First-principles data

crystal & system & functional & remark & quadrupole coupling C_Q of ¹¹⁵In [MHz] \\
\hline
low-density non-crystalline InGaZnO$_4$ (mass density 5.24 g/cm³) & In atom (bonded to 5 O; 3.91 Å from the defect) at interstitial H (charge -1; as H on metal; nearest metals Zn at 1.8 Å, In at 1.9 Å, In at 2.8 Å, Ga at 2.8 Å and In at 3.1 Å) & LAK on r2SCAN geometries & such values missed their lab check, which had only other elements; a learned potential made the glass; usually not the lowest form at this charge & 254 \\